Calculated properties

Task: estimate the r²SCAN result for the (210) facet of NiGaSb (nickel gallium antimonide) (F-43m) (no spin).
Answer: surface energy per unit area 0.83 J m⁻²

Q: What does r²SCAN give for chalcopyrite lithium aluminum telluride(211)?
A: The surface energy per unit area is 0.48 J m⁻².

Q: What does r²SCAN give for half-Heusler LiBeN(111) (remark: may be polar)?
A: The surface energy per unit area is 1.37 J m⁻².

Task: estimate the r²SCAN+rVV10 result for the (10-15) surface of Mo2SeS3 (P3m1) (remark: may be polar).
Answer: surface energy per unit area 1.19 J m⁻²

Task: estimate the r²SCAN result for Rh2O3(II)-type indium(III) oxide(111).
Answer: surface energy per unit area 1.47 J m⁻²

Task: estimate the r²SCAN result for Cs16TlAg8Bi7Cl48(311) (Fm-3m) (remark: perhaps lowered by a distortion).
Answer: surface energy per unit area 0.23 J m⁻²

Task: estimate the r²SCAN result for intermetallic LaPtGa2(170) (Cmcm).
Answer: surface energy per unit area 1.12 J m⁻²

Q: What does r²SCAN give for the (110) facet of lutetium oxycarbonate (Lu2O2(CO3)) (C2/c) (remark: may be polar)?
A: The surface energy per unit area is 1.20 J m⁻².

Task: estimate the r²SCAN+rVV10 result for the (0001) surface of T2-MgAl2C2 (P-3m1).
Answer: surface energy per unit area 1.53 J m⁻²

Q: What does r²SCAN give for Li6Cu4MgZn4Si5S20(100) (I-4)?
A: The surface energy per unit area is 0.60 J m⁻².

Q: What does r²SCAN give for the (210) facet of BeAl2SnN4 (beryllium aluminum tin nitride) (Pc) (remark: may be polar)?
A: The surface energy per unit area is 2.07 J m⁻².

Q: What does r²SCAN+rVV10 give for Ba5Ru2O9I2(0001) (R-3m)?
A: The surface energy per unit area is 0.14 J m⁻².